Calculated properties

We ran PBEsol on rescaled r²SCAN geometries on F bound to the N vacancy in tetragonal TiTaN₂ (I4₁/amd, no. 141) (remark: not checked against measurements; the real crystal is probably full of vacancies, unlike this ideal one) and found that its log10 of the vacancy-to-host-atom ratio at which half of the fluorine is trapped at 100 °C is -62.0, its log10 of the vacancy-to-host-atom ratio at which half of the fluorine is trapped at 400 °C is -34.5 and its log10 of the vacancy-to-host-atom ratio at which half of the fluorine is trapped at 800 °C is -21.8.

We ran DFT-r2SCAN on F bound to the O vacancy in tetragonal RuO₂ (P4₂/mnm, no. 136) (remark: not checked against measurements; run without spin, though r2SCAN would give the crystal moments) and found that its log10 of the vacancy-to-host-atom ratio at which half of the fluorine is trapped at 100 °C is -87.2, its log10 of the vacancy-to-host-atom ratio at which half of the fluorine is trapped at 400 °C is -48.1 and its log10 of the vacancy-to-host-atom ratio at which half of the fluorine is trapped at 800 °C is -29.9.